Computed values

a learned potential, which relaxed it where DFT didn't gives orthorhombic CsSnI₃ (space group Pnma, orthorhombic) a volume, as a learned potential alone relaxes it of 46.52 Å³ per atom, a formation energy, as a learned potential alone relaxes it of -1.016 eV per atom and an energy above rivals, as a learned potential alone relaxes it of 54 meV per atom. a learned potential, which relaxed it where DFT didn't gives Cs2Cd6Te7 (space group R-3) a volume, as a learned potential alone relaxes it of 35.16 Å³ per atom, a formation energy, as a learned potential alone relaxes it of -0.556 eV per atom and an energy above rivals, as a learned potential alone relaxes it of 164 meV per atom. the learned potential PET-MAD, at its own relaxed structure and not DFT's gives orthorhombic K₂NbSb₂ (space group Ibam, orthorhombic) a volume, as a learned potential alone relaxes it of 37.89 Å³ per atom, a formation energy, as a learned potential alone relaxes it of -0.434 eV per atom and an energy above rivals, as a learned potential alone relaxes it of 101 meV per atom. the learned potential PET-MAD, at its own relaxed structure and not DFT's predicts that CsRuNb2Te6 (space group P-31m) has a volume, as a learned potential alone relaxes it of 36.01 Å³ per atom, a formation energy, as a learned potential alone relaxes it of -0.531 eV per atom and an energy above rivals, as a learned potential alone relaxes it of 135 meV per atom.